{"formula": "In3GaGe4O14", "sg": "R-3m", "xc": "DFT-HSE06", "calculated density [g/cm³]": 6.861, "average nearest-neighbor distance ⟨dNN⟩ [Å]": 1.915, "length of lattice vector a [Å]": 6.846, "lattice parameter c [Å]": 16.61, "average nearest-neighbor distance at the 2-coordinate Ga site [Å]": 1.909}
{"formula": "SnGe2SiO8", "sg": "P-4", "xc": "DFT-PBEsol", "calculated density [g/cm³]": 3.445, "average nearest-neighbor distance ⟨dNN⟩ [Å]": 1.731, "length of lattice vector a [Å]": 5.066, "lattice parameter c [Å]": 7.887, "average nearest-neighbor distance at the 2-coordinate O site [Å]": 1.781}
{"formula": "Co6N", "sg": "P-31m, trigonal", "xc": "DFT-PBEsol", "calculated density [g/cm³]": 8.916, "average nearest-neighbor distance ⟨dNN⟩ [Å]": 1.840, "length of lattice vector a [Å]": 4.367, "lattice parameter c [Å]": 4.145, "average Co-site bond length (first coordination sphere) [Å]": 1.840}
{"formula": "La2C2As4ClF", "sg": "Pm, monoclinic", "xc": "DFT-HSE06", "calculated density [g/cm³]": 4.293, "average nearest-neighbor distance ⟨dNN⟩ [Å]": 2.102, "length of lattice vector a [Å]": 6.207, "lattice constant b [Å]": 5.066, "lattice parameter c [Å]": 8.093, "lattice parameter β (conventional cell) [deg]": 94.38}
{"formula": "Sn4SSe2Te", "sg": "P4/mmm, tetragonal", "xc": "DFT-r2SCAN", "calculated density [g/cm³]": 5.890, "average nearest-neighbor distance ⟨dNN⟩ [Å]": 2.949, "length of lattice vector a [Å]": 4.300, "lattice parameter c [Å]": 12.08, "average nearest-neighbor distance at the 6-coordinate Sn site [Å]": 3.035}
{"formula": "TiHfMn4", "sg": "P-3m1", "xc": "DFT-PBEsol", "calculated density [g/cm³]": 9.615, "average nearest-neighbor distance ⟨dNN⟩ [Å]": 2.476, "length of lattice vector a [Å]": 4.756, "lattice parameter c [Å]": 7.865, "average nearest-neighbor distance at the 16-coordinate Hf site [Å]": 2.853}
{"formula": "Li3BiO4", "sg": "I4/mmm", "xc": "DFT-PBEsol", "calculated density [g/cm³]": 6.129, "average nearest-neighbor distance ⟨dNN⟩ [Å]": 2.088, "length of lattice vector a [Å]": 4.328, "lattice parameter c [Å]": 8.498, "average nearest-neighbor distance at the 6-coordinate Bi site [Å]": 2.114}
{"formula": "CaNi2Pd2Pb6", "sg": "Amm2, orthorhombic", "xc": "DFT-r2SCAN", "calculated density [g/cm³]": 10.72, "average nearest-neighbor distance ⟨dNN⟩ [Å]": 2.833, "length of lattice vector a [Å]": 4.374, "lattice constant b [Å]": 7.929, "lattice parameter c [Å]": 14.41, "average Pb-site bond length (first coordination sphere) [Å]": 3.154}
{"formula": "Ti8CuPdZn2", "sg": "I4/mmm, tetragonal", "xc": "DFT-r2SCAN", "calculated density [g/cm³]": 5.968, "average nearest-neighbor distance ⟨dNN⟩ [Å]": 2.741, "length of lattice vector a [Å]": 4.205, "lattice parameter c [Å]": 21.52, "average nearest-neighbor distance at the 12-coordinate Cu site [Å]": 2.815}
{"formula": "Cu2HgSnS2Se2", "sg": "C2, monoclinic", "xc": "DFT-r2SCAN", "calculated density [g/cm³]": 6.040, "average nearest-neighbor distance ⟨dNN⟩ [Å]": 2.382}
{"formula": "CS2", "sg": "Pbcn", "xc": "r²SCAN+D3(BJ)", "calculated density [g/cm³]": 1.599, "average nearest-neighbor distance ⟨dNN⟩ [Å]": 1.551, "length of lattice vector a [Å]": 5.873, "lattice constant b [Å]": 7.693, "lattice parameter c [Å]": 6.998, "average S-site bond length (first coordination sphere) [Å]": 1.551, "expt.": "CS2 (phase not stated): density = 1.5539 g/cm³ (157.5 K)"}
{"formula": "AuAlO2", "sg": "Pna21, orthorhombic", "xc": "DFT-HSE06", "calculated density [g/cm³]": 7.631, "average nearest-neighbor distance ⟨dNN⟩ [Å]": 1.843, "length of lattice vector a [Å]": 6.024, "lattice constant b [Å]": 6.398, "lattice parameter c [Å]": 5.780, "average nearest-neighbor distance at the 4-coordinate Au site [Å]": 2.463}
{"formula": "Ir2CdGa", "sg": "Fm-3m", "xc": "DFT-PBEsol", "remark": "doubtful", "calculated density [g/cm³]": 15.75}
{"formula": "TiTaO4", "sg": "P21/c", "xc": "DFT-r2SCAN", "calculated density [g/cm³]": 7.218, "average nearest-neighbor distance ⟨dNN⟩ [Å]": 1.926, "length of lattice vector a [Å]": 7.237, "lattice constant b [Å]": 5.110, "lattice parameter c [Å]": 7.414, "lattice parameter β (conventional cell) [deg]": 100.7}
{"formula": "SmIr3B", "sg": "Pm-3m, cubic", "case": "-0.75% biaxial strain parallel to (001)", "xc": "DFT-PBEsol", "calculated density [g/cm³]": 16.60, "average nearest-neighbor distance ⟨dNN⟩ [Å]": 2.267, "shortest B nearest-neighbour distance [Å]": 2.089, "d_max from B to its first coordination shell [Å]": 2.114, "strain along the (001) plane normal [%]": 0.477}
{"formula": "Zr2N2BrI", "sg": "Pmm2, orthorhombic", "xc": "rev-vdW-DF2", "calculated density [g/cm³]": 5.032, "average nearest-neighbor distance ⟨dNN⟩ [Å]": 2.386, "length of lattice vector a [Å]": 3.681, "lattice constant b [Å]": 4.116, "lattice parameter c [Å]": 9.088, "average nearest-neighbor distance at the 4-coordinate Zr site [Å]": 2.153}
{"formula": "MgAg2SnSe4", "sg": "I-42m", "xc": "DFT-r2SCAN", "calculated density [g/cm³]": 5.117, "average nearest-neighbor distance ⟨dNN⟩ [Å]": 2.587, "length of lattice vector a [Å]": 5.936, "lattice parameter c [Å]": 12.43, "average nearest-neighbor distance at the 4-coordinate Mg site [Å]": 2.598}
{"formula": "ScNiTiSi2", "sg": "C2/m, monoclinic", "xc": "DFT-r2SCAN", "calculated density [g/cm³]": 4.623, "average nearest-neighbor distance ⟨dNN⟩ [Å]": 2.422, "length of lattice vector a [Å]": 9.385, "lattice constant b [Å]": 3.919, "lattice parameter c [Å]": 9.232, "lattice parameter β (conventional cell) [deg]": 118.5}
{"formula": "HfNbS4", "sg": "C2/m, monoclinic", "xc": "r²SCAN+D3(BJ)", "calculated density [g/cm³]": 5.372, "average nearest-neighbor distance ⟨dNN⟩ [Å]": 2.488, "length of lattice vector a [Å]": 13.17, "lattice constant b [Å]": 3.474, "lattice parameter c [Å]": 6.066, "lattice parameter β (conventional cell) [deg]": 117.1}
{"formula": "VI3", "sg": "C2/m", "xc": "r²SCAN+D3(BJ)", "calculated density [g/cm³]": 5.053, "average nearest-neighbor distance ⟨dNN⟩ [Å]": 2.745, "length of lattice vector a [Å]": 6.996, "lattice constant b [Å]": 12.02, "lattice parameter c [Å]": 7.094, "lattice parameter β (conventional cell) [deg]": 108.0, "expt.": "VI3 (phase not stated): density = 5.2 g/cm³"}
{"formula": "TaWCo3Cu", "sg": "R3m, rhombohedral", "xc": "DFT-r2SCAN", "calculated density [g/cm³]": 13.10, "average nearest-neighbor distance ⟨dNN⟩ [Å]": 2.502, "length of lattice vector a [Å]": 4.714, "lattice parameter c [Å]": 11.96, "average nearest-neighbor distance at the 16-coordinate W site [Å]": 2.828}
{"formula": "V3Fe2", "sg": "C2/m", "xc": "DFT-r2SCAN", "calculated density [g/cm³]": 7.455, "average nearest-neighbor distance ⟨dNN⟩ [Å]": 2.439, "length of lattice vector a [Å]": 6.997, "lattice constant b [Å]": 4.039, "lattice parameter c [Å]": 4.777, "lattice parameter β (conventional cell) [deg]": 119.2}
{"formula": "Mn2RuInN", "sg": "P4/mmm, tetragonal", "xc": "DFT-PBEsol", "calculated density [g/cm³]": 9.385, "average nearest-neighbor distance ⟨dNN⟩ [Å]": 2.101, "length of lattice vector a [Å]": 3.831, "lattice parameter c [Å]": 4.096, "average nearest-neighbor distance at the 2-coordinate Ru site [Å]": 2.048}
{"formula": "uranium monoarsenide (UAs)", "sg": "Fm-3m, cubic", "xc": "DFT-PBEsol", "calculated density [g/cm³]": 11.31, "average nearest-neighbor distance ⟨dNN⟩ [Å]": 2.843, "length of lattice vector a [Å]": 5.685, "smallest separation between any uranium atom and another atom [Å]": 2.843, "expt.": "density = 10.77 g/cm³ (face-centred cubic), a = 5.789 Å (NaCl type, X-ray diffraction)"}